Compound, Case, Method, Remark, Thermodynamic energy threshold E_thr at 0 K [eV]
the gas-phase dissociative electron attachment e⁻ + CoCl(CO)3 → CoCl(CO)2⁻ + CO, -, B2GP-PLYP-D3(BJ)//ωB97X-D3(BJ), not checked against measurements; a ground state's spin is unsure, -0.37
gas-phase ion-pair formation e⁻ + ZnMe2(py) → ZnMe(py)⁺ + CH3⁻ + e⁻, py: pyridine, ωB97M-V//ωB97X-D3(BJ), not checked against measurements, 7.70
formation of the Hf(NH3)⁺/F⁻ ion pair in electron collisions with free HfF(NH3) molecules, -, ωB97M-V//ωB97X-D3(BJ), not checked against measurements, 9.05
gas-phase dissociative electron attachment e⁻ + WF6(NHMe2) → WF6⁻ + HNMe2, -, r2SCAN-D4//ωB97X-D3(BJ), not checked against measurements, -1.99